First-principles data

Calculations on AsC₂Hf₄In (space group P6̄m2) with r2SCAN meta-GGA yield a length of lattice vector a of 3.369 angstrom, a lattice parameter c of 13.62 angstrom, a D_calc of 11.51 g/cm3, an avg. NN distance r_NN of 2.453 angstrom and a smallest interatomic separation of 2.286 angstrom. Calculations on Zn on the Al site (Zn_Al) (next to 5 Al, 4 Ni and 4 Pt) in Al₃NiPtRh (space group P4mm) (on 1 of 12 sublattice sites) with DFT (PBEsol) yield a length of lattice vector a of 2.914 angstrom, a lattice parameter c of 9.223 angstrom, an average nearest-neighbor distance at the 13-coordinate dopant site of 2.711 angstrom and a relative change in volume per atom of -0.182 %. With r2SCAN meta-GGA, we obtain for Bi on the W site (Bi_W) in monoclinic magnesium wolframate (on 1 of 8 sublattice sites) a length of lattice vector a of 4.702 angstrom, a b-axis length of 5.714 angstrom, a lattice parameter c of 4.965 angstrom, an average nearest-neighbor distance at the 6-coordinate dopant site of 2.091 angstrom and a relative change in volume per atom of 1.701 %. Calculations on H substituting for O in BeO (space group P42/mnm) (1 in 32) with r2SCAN meta-GGA yield a length of lattice vector a of 4.627 angstrom, a lattice parameter c of 2.674 angstrom, an average nearest-neighbor distance at the 4-coordinate dopant site of 1.727 angstrom and a relative change in volume per atom of 0.619 %. With DFT (PBEsol), we obtain for Mn substituting for Fe (site 6 of 6) in Fe6Co4PdNi (space group P4mm) (8.33% Mn) a length of lattice vector a of 2.758 angstrom, a lattice parameter c of 18.02 angstrom, an average nearest-neighbor distance at the 14-coordinate dopant site of 2.587 angstrom and a relative change in volume per atom of 0.442 %. With r2SCAN meta-GGA, we obtain for MgMoFe4 (space group F-43m) (remark: doubtful) a length of lattice vector a of 6.823 angstrom. With r2SCAN meta-GGA, we obtain for Cd substituting for Mg in SrMgAu5 (space group I-4m2) (1 in 4) a length of lattice vector a of 7.229 angstrom, a lattice parameter c of 5.436 angstrom, an average nearest-neighbor distance at the 10-coordinate dopant site of 2.944 angstrom and a relative change in volume per atom of 0.572 %. With r2SCAN meta-GGA, we obtain for Zn substituting for Ga (site 2 of 2) in Sc3Ga2Al3N8 (space group P3m1) (1 in 6) a length of lattice vector a of 3.272 angstrom, a lattice parameter c of 20.93 angstrom, an average nearest-neighbor distance at the 4-coordinate dopant site of 2.043 angstrom and a relative change in volume per atom of 0.234 %. With r2SCAN meta-GGA, we obtain for Sc on the Ta site (Sc_Ta) in L12 Ir₃Ta (on 1 of 8 sublattice sites) a length of lattice vector a of 3.900 angstrom, an average nearest-neighbor distance at the 12-coordinate dopant site of 2.785 angstrom and a relative change in volume per atom of 0.136 %. Calculations on Cl substituting for F (6-fold site) in Cs2RbTiF6 (space group I4/m) (1 in 18) with r2SCAN meta-GGA yield a length of lattice vector a of 6.567 angstrom, a lattice parameter c of 9.698 angstrom, an average nearest-neighbor distance at the doped site of 2.480 angstrom and a relative change in volume per atom of 4.532 %. Calculations on Au substituting for Ge in FeGe2 (space group I4/mcm) (1 in 16) with DFT (PBEsol) yield a length of lattice vector a of 5.852 angstrom, a lattice parameter c of 4.869 angstrom, an average nearest-neighbor distance at the 15-coordinate dopant site of 2.883 angstrom and a relative change in volume per atom of 1.371 %. With r2SCAN meta-GGA, we obtain for BaPdTe (space group P6₃/mmc) a length of lattice vector a of 4.726 angstrom and a lattice parameter c of 9.123 angstrom. With r2SCAN meta-GGA, we obtain for Au substituting for Mo in wolframite-type NiMoO4 (space group P2/c) (1 in 4) (remark: not the ground state) a length of lattice vector a of 4.513 angstrom, a b-axis length of 5.597 angstrom, a lattice parameter c of 4.929 angstrom, an average nearest-neighbor distance at the 6-coordinate dopant site of 2.018 angstrom and a relative change in volume per atom of -1.073 %. With r2SCAN meta-GGA, we obtain for P substituting for O (site 1 of 6) in CoI2O6 (space group P21) (1 in 24) a length of lattice vector a of 5.574 angstrom, a b-axis length of 5.188 angstrom, a lattice parameter c of 9.443 angstrom, an average nearest-neighbor distance at the 2-coordinate dopant site of 2.322 angstrom and a relative change in volume per atom of 3.077 %. With r2SCAN meta-GGA, we obtain for D022 titanium trialuminide a length of lattice vector a of 3.823 angstrom and a lattice parameter c of 8.566 angstrom. Experimentally, TiAl3 (I4/mmm) has a = 3.85, c = 8.59 Å (D0_22). Calculations on Cd on the Pt site (Cd_Pt) in fluorite-type In₂Pt (12.5% Cd-doped) with r2SCAN meta-GGA yield a length of lattice vector a of 6.458 angstrom, an average nearest-neighbor distance at the 8-coordinate dopant site of 2.914 angstrom and a relative change in volume per atom of 2.175 %. With r2SCAN meta-GGA, we obtain for CaCu₂Mg₅ (space group Immm) a length of lattice vector a of 4.100 angstrom, a b-axis length of 8.202 angstrom, a lattice parameter c of 10.24 angstrom, a D_calc of 2.785 g/cm3, an avg. NN distance r_NN of 2.741 angstrom and a smallest interatomic separation of 2.658 angstrom. Calculations on AsTe2 (space group P21) with r2SCAN+D3(BJ) yield a length of lattice vector a of 4.484 angstrom, a b-axis length of 11.28 angstrom and a lattice parameter c of 7.586 angstrom. Calculations on Ag on the Cu site (Ag_Cu) in Cu₄InMg (space group F4̄3m) (on 1 of 16 sublattice sites) with r2SCAN meta-GGA yield a length of lattice vector a of 7.039 angstrom, an average nearest-neighbor distance at the 6-coordinate dopant site of 2.579 angstrom and a relative change in volume per atom of 2.252 %. With r2SCAN meta-GGA, we obtain for Na on the Nb site (Na_Nb) in NbRh (space group P4/mmm) (on 1 of 16 sublattice sites) a length of lattice vector a of 2.867 angstrom, a lattice parameter c of 3.807 angstrom, an average nearest-neighbor distance at the 12-coordinate dopant site of 2.839 angstrom and a relative change in volume per atom of 0.091 %. Calculations on Ag₂Cl₆Te (space group R3̄) with rev-vdW-DF2 yield a length of lattice vector a of 6.808 angstrom, a lattice parameter c of 17.09 angstrom, a D_calc of 4.037 g/cm3, an avg. NN distance r_NN of 2.606 angstrom and an average spacing between neighboring layers of 5.698 angstrom. Calculations on Pt on the Si site (Pt_Si) in beta1-trinickel silicide (on 1 of 8 sublattice sites) with DFT (PBEsol) yield a length of lattice vector a of 3.481 angstrom, an average nearest-neighbor distance at the 12-coordinate dopant site of 2.519 angstrom and a relative change in volume per atom of 1.786 %. Calculations on Si on the Ti site (Si_Ti) in 1T-titanium(IV) selenide (on 1 of 9 sublattice sites) with r2SCAN+D3(BJ) yield a length of lattice vector a of 3.543 angstrom, a lattice parameter c of 6.043 angstrom, an average nearest-neighbor distance at the 6-coordinate dopant site of 2.463 angstrom and a relative change in volume per atom of 0.455 %. Calculations on tetragonal tungsten monoboride with r2SCAN meta-GGA yield a length of lattice vector a of 3.135 angstrom, a lattice parameter c of 16.88 angstrom, a D_calc of 15.59 g/cm3, an avg. NN distance r_NN of 2.105 angstrom and a mean W–neighbor distance (7 nearest neighbors) of 2.349 angstrom. Measurements on it find a = 3.115, c = 16.93 Å (α, MoB type) and a density of 15.3 g/cm³ (α, MoB type). Calculations on PbSe₂Sn (space group P2/m) with DFT (PBEsol) yield a length of lattice vector a of 8.489 angstrom, a b-axis length of 6.019 angstrom and a lattice parameter c of 9.505 angstrom. Calculations on Au₂InNi (space group P4/mmm) with r2SCAN meta-GGA yield a length of lattice vector a of 4.052 angstrom and a lattice parameter c of 4.002 angstrom. Calculations on Pd on the Au site (Pd_Au) (site 1 of 3) in Au₃Pt (space group Pmm2) (on 1 of 24 sublattice sites) with r2SCAN meta-GGA yield a length of lattice vector a of 2.854 angstrom, a b-axis length of 4.811 angstrom, a lattice parameter c of 4.910 angstrom, an average nearest-neighbor distance at the 12-coordinate dopant site of 2.860 angstrom and a relative change in volume per atom of -0.487 %. Calculations on Fe on the Ga site (Fe_Ga) in CsCl-type CoGa (on 1 of 16 sublattice sites) with DFT (PBEsol) yield a length of lattice vector a of 2.838 angstrom, an average nearest-neighbor distance at the 8-coordinate dopant site of 2.455 angstrom and a relative change in volume per atom of -0.171 %. Calculations on CoH₆Rb₃ (space group Fm3̄m) with HSE06 hybrid DFT yield a length of lattice vector a of 8.539 angstrom, a D_calc of 3.429 g/cm3, an avg. NN distance r_NN of 1.981 angstrom and a smallest interatomic separation of 1.567 angstrom. Calculations on AsGa₄NP₂ (space group Cm) with r2SCAN meta-GGA yield a length of lattice vector a of 6.487 angstrom, a b-axis length of 3.745 angstrom and a lattice parameter c of 24.51 angstrom. Calculations on Pb on the In site (Pb_In) in In₂P₂Ra (space group P6₃/mmc) (on 1 of 12 sublattice sites) with r2SCAN meta-GGA yield a length of lattice vector a of 4.246 angstrom, a lattice parameter c of 18.90 angstrom, an average nearest-neighbor distance at the 4-coordinate dopant site of 2.835 angstrom and a relative change in volume per atom of 1.510 %. With r2SCAN meta-GGA, we obtain for vanadium on the Ta site in tantalum heminitride (space group P3̄1m) (on 1 of 18 sublattice sites) a length of lattice vector a of 5.272 angstrom, a lattice parameter c of 4.912 angstrom, an average nearest-neighbor distance at the 3-coordinate dopant site of 2.092 angstrom and a relative change in volume per atom of -1.043 %.